Calculated properties

With r²SCAN-D4//ωB97X-D3(BJ), we obtain for the gas-phase ion-pair process e⁻ + Cr(PF3)2 → Cr(PF3)⁺ + PF3⁻ + e⁻ (remark: not checked against measurements) a thermodynamic threshold energy at 0 K of 7.00 eV.

Calculations on the gas-phase dissociative electron attachment e⁻ + TaCl(OEt) → TaCl⁻ + OEt with CCSD(T)//ωB97X-D3(BJ) (remark: not checked against measurements; a ground state's spin is unsure; a structure keeps a stray imaginary mode) yield a thermodynamic threshold energy at 0 K of 4.33 eV.

Calculations on the gas-phase dissociative electron attachment e⁻ + PtCl4 → PtCl3⁻ + Cl with PBE0-D3(BJ)//ωB97X-D3(BJ) (remark: not checked against measurements) yield a thermodynamic threshold energy at 0 K of -2.07 eV.

Calculations on the reaction CH2CHO(g) + e⁻ → HCO⁻(g) + CH2(g) (parent molecule: vinoxy radical) with B2GP-PLYP-D3(BJ)//ωB97X-D3(BJ) (remark: not checked against measurements) yield a thermodynamic threshold energy at 0 K of 3.93 eV.

Calculations on the polar dissociation of an isolated BaF2 molecule to BaF⁺ and F⁻ by electron impact with PBE0-D3(BJ)//ωB97X-D3(BJ) (remark: not checked against measurements) yield a thermodynamic threshold energy at 0 K of 7.46 eV.

With PBE0-D3(BJ)//ωB97X-D3(BJ), we obtain for Br⁻ formation via the gas-phase ion-pair process SrBr + e → Br⁻ + Sr⁺ + e (remark: not checked against measurements) a thermodynamic threshold energy at 0 K of 6.13 eV.

Calculations on the gas-phase dissociative electron attachment e⁻ + Ti(C5Me5)(OMe)3 → Ti(C5Me5)(OMe)2⁻ + OCH3 with ωB97M-V//ωB97X-D3(BJ) (remark: not checked against measurements; a ground state's spin is unsure) yield a thermodynamic threshold energy at 0 K of 3.55 eV.

Calculations on the gas-phase ion-pair formation e⁻ + MgCl(OEt) → Mg(OEt)⁺ + Cl⁻ + e⁻ with r²SCAN-D4//ωB97X-D3(BJ) (remark: not checked against measurements) yield a thermodynamic threshold energy at 0 K of 8.49 eV.

Calculations on gas-phase negative ion formation via e⁻ + Al(SiH3)Cl → Al(SiH3) + Cl⁻ with PBE0-D3(BJ)//ωB97X-D3(BJ) (remark: not checked against measurements) yield a thermodynamic threshold energy at 0 K of 0.39 eV.

With ωB97M-V//ωB97X-D3(BJ), we obtain for the gas-phase dissociative electron attachment e⁻ + TaCl3(NMe2) → TaCl2(NMe2) + Cl⁻ (remark: not checked against measurements; a ground state's spin is unsure; spin-contaminated) a thermodynamic threshold energy at 0 K of 0.97 eV.

With PBE0-D3(BJ)//ωB97X-D3(BJ), we obtain for the gas-phase dissociative electron attachment e⁻ + Te(iPr)F → TeF + iPr⁻ (remark: not checked against measurements) a thermodynamic threshold energy at 0 K of 2.52 eV.

With PBE0-D3(BJ)//ωB97X-D3(BJ), we obtain for the gas-phase dissociative ionization e⁻ + MoO2Cl → MoOCl⁺ + O + 2 e⁻ (remark: not checked against measurements) a thermodynamic threshold energy at 0 K of 14.35 eV.

With CCSD(T)//ωB97X-D3(BJ), we obtain for the gas-phase dissociative electron attachment e⁻ + Hf(NMe2)(OH) → Hf(OH)⁻ + NMe2 (remark: not checked against measurements) a thermodynamic threshold energy at 0 K of 4.03 eV.

With B2GP-PLYP-D3(BJ)//ωB97X-D3(BJ), we obtain for the gas-phase ion-pair formation e⁻ + Si2HCl5 → SiCl3SiHCl⁺ (rearranged) + Cl⁻ + e⁻ (parent molecule: pentachlorodisilane) (remark: not checked against measurements) a thermodynamic threshold energy at 0 K of 8.57 eV.

With B2GP-PLYP-D3(BJ)//ωB97X-D3(BJ), we obtain for the reaction SnCl3(NSi2H6)(g) + e⁻ → SnCl3⁻(g) + NSi2H6(g) (remark: not checked against measurements) a thermodynamic threshold energy at 0 K of -0.67 eV.

Calculations on the gas-phase dissociative electron attachment e⁻ + ZrCl3Br → ZrCl2Br + Cl⁻ with r²SCAN-D4//ωB97X-D3(BJ) (remark: not checked against measurements) yield a thermodynamic threshold energy at 0 K of 1.37 eV.

With B2GP-PLYP-D3(BJ)//ωB97X-D3(BJ), we obtain for the gas-phase ion-pair formation e⁻ + MnMe(CO)3 → MnMe(CO)2⁻ + CO⁺ + e⁻ (remark: not checked against measurements; the double hybrid and the other functionals disagree; a ground state's spin is unsure) a thermodynamic threshold energy at 0 K of 14.79 eV.

With PBE0-D3(BJ)//ωB97X-D3(BJ), we obtain for the gas-phase dissociative electron attachment e⁻ + Mo(NMe2)3 → Mo(NMe2)2⁻ + NMe2 (remark: not checked against measurements) a thermodynamic threshold energy at 0 K of 2.76 eV.

With PBE0-D3(BJ)//ωB97X-D3(BJ), we obtain for the gas-phase dissociative electron attachment e⁻ + BHMe → BH⁻ + CH3 (remark: not checked against measurements) a thermodynamic threshold energy at 0 K of 3.51 eV.

Calculations on the gas-phase dissociative ionization e⁻ + Hf(vinyl)Cl3 → HfCl3 + C2H3⁺ + 2 e⁻ with ωB97M-V//ωB97X-D3(BJ) (remark: not checked against measurements) yield a thermodynamic threshold energy at 0 K of 12.20 eV.

Calculations on the reaction ZnH(CF3)(g) + e⁻ → ZnH⁻(g) + CF3(g) with B2GP-PLYP-D3(BJ)//ωB97X-D3(BJ) (remark: not checked against measurements) yield a thermodynamic threshold energy at 0 K of 2.37 eV.

With PBE0-D3(BJ)//ωB97X-D3(BJ), we obtain for NHCl⁺ formation from gas-phase NHCl2 (e⁻ + NHCl2 → NHCl⁺ + Cl + 2e⁻) (remark: not checked against measurements; a ground state's spin is unsure) a thermodynamic threshold energy at 0 K of 12.35 eV.

With r²SCAN-D4//ωB97X-D3(BJ), we obtain for the gas-phase dissociative ionization e⁻ + Ir(NMe2) → Ir⁺ + NMe2 + 2 e⁻ (remark: not checked against measurements; a ground state's spin is unsure) a thermodynamic threshold energy at 0 K of 11.78 eV.

Calculations on the gas-phase dissociative ionization e⁻ + Si(OH)(OMe)2 → Si(OH)(OMe) + OCH3⁺ (rearranged) + 2 e⁻ with CCSD(T)//ωB97X-D3(BJ) (remark: not checked against measurements) yield a thermodynamic threshold energy at 0 K of 9.99 eV.